First-principles data

crystal, case, method, remark, shortest Cl_ads–Ti_surf bond distance [angstrom], largest Si-Cl bond length change upon adsorption [angstrom]
SiMe3Cl adsorbed on bare anatase TiO2(101), "not dissociated, surface concentration 0.86E14 cm-2", r2SCAN+rVV10, "at best metastable, as a reacted form is lower in r2SCAN+rVV10", 2.78, 0.044